Simulation summary

adsorbate-free (111) surface of CoSi$_{2}$ with Si/Co/Si as its top three atomic layers, surface Si atom (bonded to 3 Co and 3 Si, and to C of the adsorbate; level with the adsorbate-free surface's top heavy atom) beside intact adsorbed CH3, coverage 0.91 per nm² by r²SCAN+rVV10 → bond length Si-Co 2.32 Å, shortest bond length Si-Si 2.58 Å, longest bond length Si-Si 2.59 Å, bond length Si-C (to the adsorbate) 1.89 Å